DFT results

When F⁻-mediated aqueous Si-O bond scission in SiH(CH3)2-OSiH3, modelling a silylated oxide or a low-k film (3 additional explicit H₂O, etchant at 1 mol L⁻¹, associative reaction path) is calculated with ωB97M-V/C-PCM//B3LYP-D4 (remark: this method missed its lab check; the change with temperature is unreliable), the log10 of the Eyring rate per bond in s⁻¹ (80 °C, 1 mol/L of etchant) is 1.0.